DFT results

crystal & symmetry & case & method & remark & result \\
\hline
monoclinic RuPtSr2O6 & C2/m, no. 12 & at 300 K & DFT (r2SCAN) & - & frequency below which heat is carried (50%) 53 cm-1; frequency below which heat is carried (90%) 137 cm-1 \\
CrTeS & F-43m & - & DFT (r2SCAN) & - & nearest neighbours (Cr–S) 2.32 Å; nearest neighbours (Cr–Te) 2.74 Å \\
orthorhombic VAgRb2S4 & Fddd, no. 70 & at 300 K & r2SCAN+rVV10 & - & lattice thermal conductivity within one 100 nm grain (a) 0.52 W/(m K); lattice thermal conductivity within one 100 nm grain (b) 0.35 W/(m K); lattice thermal conductivity within one 100 nm grain (c) 0.34 W/(m K) \\
orthorhombic Mo2ZrO8 & Pmn2_1, no. 31 & - & DFT (r2SCAN) & - & strongest infrared line 723 cm-1; strongest infrared line's intensity 3311 km/mol; total infrared intensity 15905 km/mol; highest polar longitudinal frequency 1017 cm-1 \\
titanite-type CaGe2O5 & C2/c & - & DFT (r2SCAN) & - & strongest Raman line 828 cm-1; strongest Raman line percent of area 21; strongest Raman line efficiency 67 ×10⁻⁹ per cm per sr; total Raman efficiency 320 ×10⁻⁹ per cm per sr; mean electronic permittivity 3.54 \\
rhombohedral Ba3TeO6 & R-3, no. 148 & - & DFT (r2SCAN) & without LO-TO splitting & highest zone-center phonon frequency 698 cm-1 \\
triclinic GaNi2SeS2 & P1, no. 1 & at 600 K & DFT (r2SCAN) & - & frequency below which heat is carried in 100 nm grains (50%) 54 cm-1; frequency below which heat is carried in 100 nm grains (90%) 131 cm-1 \\
rhombohedral Bi2GeSe4 & R-3m, no. 166 & - & HSE06 + SOC & - & undoped Seebeck coefficient with scattering by density of states (300 K) -218 μV/K; undoped Seebeck coefficient with scattering by density of states (600 K) -183 μV/K; undoped Seebeck coefficient with scattering by density of states (900 K) -151 μV/K \\